First-principles data

| Crystal | Symmetry | System | Functional | Remark | Result |
|---|---|---|---|---|---|
| Si | Fd-3m | Mg_Si at a Lomer edge dislocation, Burgers vector 1/2⟨110⟩, line along ⟨110⟩, glide plane (001), core structure: 5/7 ring, one defect per 15.4 Å of line | HSE06 on r²SCAN geometries | the same calculation in r2SCAN missed its lab check; the crystal between the cell's cores is strongly sheared | defect–dislocation binding energy at E_F = E_V + 0.23 eV, positive for attraction 1.76 eV; defect–dislocation binding energy at E_F = E_V + 0.93 eV, positive for attraction 2.13 eV |
| GaAs | F-43m | Zn on Ga's site at the As core of the 90° Shockley partial, Burgers vector 1/6⟨112⟩, line along ⟨110⟩, glide plane (111), core structure: glide set, with the double-period reconstruction, one defect per 16.0 Å of line | HSE06 on r²SCAN geometries | the same calculation in r2SCAN missed its lab check in Si; includes the potential of a charged line, which depends on the cell | defect–dislocation interaction energy at defect charge q = -1, with attraction counted as positive 0.59 eV |
| SiC | P63mc | Si vacancy at the C-core 90° basal Shockley partial, 4H polytype, Burgers vector 1/3⟨1-100⟩, line along ⟨11-20⟩, glide plane (0001), core structure: glide set, with the double-period reconstruction, one defect per 12.3 Å of line | r2SCAN | this method missed its lab check in Si; a neighbour fills the vacancy at the core or in the bulk | defect–dislocation binding energy at E_F = E_V + 0.48 eV, positive for attraction 2.38 eV; defect–dislocation binding energy at E_F = E_V + 2.4 eV, positive for attraction 2.55 eV |
| Ir | Fm-3m | Ti_Ir at the 60° 1/2⟨110⟩ dislocation, Burgers vector 1/2⟨110⟩, line along ⟨110⟩, glide plane (111), one defect per 8.1 Å of line | r²SCAN on PBEsol geometries | this method missed its lab check in other metals | binding energy to the dislocation (positive = attractive) 0.41 eV |
| Cu | Fm-3m | substitutional Ga (Cu site) at the 1/2⟨110⟩ dislocation of edge character, Burgers vector 1/2⟨110⟩, line along ⟨112⟩, glide plane (111), one defect per 8.7 Å of line | r²SCAN on PBEsol geometries | this method missed its lab check | binding energy to the dislocation (positive = attractive) 0.12 eV |
| GaN | P63mc | Ge_Ga at an (a+c)-type threading mixed dislocation, Burgers vector 1/3⟨11-23⟩, line along [0001], glide plane (1-100), lowest core structure found, one defect per 10.4 Å of line | HSE06 on r²SCAN geometries | the same calculation in r2SCAN missed its lab check in Si; may not be converged with the cell's size; the clean core glided as it trapped holes | defect–dislocation binding energy at E_F = E_V + 1 eV, positive for attraction 0.72 eV; defect–dislocation binding energy at E_F = E_V + 2.79 eV, positive for attraction 1.40 eV |
| W | Im-3m | 1/2⟨111⟩ screw dislocation with an C interstitial, Burgers vector 1/2⟨111⟩, line along ⟨111⟩, one defect per 8.2 Å of line | r²SCAN on PBEsol geometries | this method missed its lab check | binding energy to the dislocation (positive = attractive) 1.65 eV |
| Ta | Im-3m | substitutional Mg (Ta site) at the 1/2⟨111⟩ dislocation of edge character, Burgers vector 1/2⟨111⟩, line along ⟨112⟩, glide plane (110), one defect per 8.0 Å of line | RPBE on PBEsol geometries | the same calculation in r2SCAN missed its lab check | binding energy to the dislocation (positive = attractive) 0.34 eV |
| Rh | Fm-3m | Rh vacancy at the 60° 1/2⟨110⟩ dislocation, Burgers vector 1/2⟨110⟩, line along ⟨110⟩, glide plane (111), one defect per 8.0 Å of line | r²SCAN on PBEsol geometries | this method missed its lab check in other metals | binding energy to the dislocation (positive = attractive) 0.80 eV |
| Mo | Im-3m | Au_Mo at the 71° mixed 1/2⟨111⟩ dislocation, Burgers vector 1/2⟨111⟩, line along ⟨111⟩, glide plane (110), one defect per 8.1 Å of line | PBEsol | the same calculation in r2SCAN missed its lab check in other metals | binding energy to the dislocation (positive = attractive) 1.01 eV |
| Co | P63/mmc | interstitial C atom at a basal edge dislocation with b = 1/3⟨11-20⟩, Burgers vector 1/3⟨11-20⟩, line along ⟨1-100⟩, glide plane (0001), one defect per 8.7 Å of line | RPBE | the same calculation in r2SCAN missed its lab check in other metals | binding energy to the dislocation (positive = attractive) 0.39 eV |
| Ru | P63/mmc | P substituting for Ru at the basal ⟨a⟩ edge dislocation, Burgers vector 1/3⟨11-20⟩, line along ⟨1-100⟩, glide plane (0001), one defect per 9.3 Å of line | RPBE on PBEsol geometries | the same calculation in r2SCAN missed its lab check in other metals | binding energy to the dislocation (positive = attractive) 2.06 eV |
| Ge | Fd-3m | Ga on Ge's site at the perfect screw dislocation, Burgers vector 1/2⟨110⟩, line along ⟨110⟩, core structure: glide set, reconstructed with a double period, one defect per 16.1 Å of line | r2SCAN | this method missed its lab check in Si | defect–dislocation binding energy at E_F = E_V + 0.05 eV, positive for attraction 0.15 eV; defect–dislocation binding energy at E_F = E_V + 0.15 eV, positive for attraction 0.15 eV |
| AlN | P63mc | substitutional Ga on the Al site at a pure-screw threading dislocation (b = c), Burgers vector [0001], line along [0001], lowest core structure found, one defect per 10.0 Å of line | r2SCAN | this method missed its lab check in Si | defect–dislocation binding energy at E_F = E_V + 1.18 eV, positive for attraction 0.29 eV; defect–dislocation binding energy at E_F = E_V + 3.33 eV, positive for attraction 0.74 eV |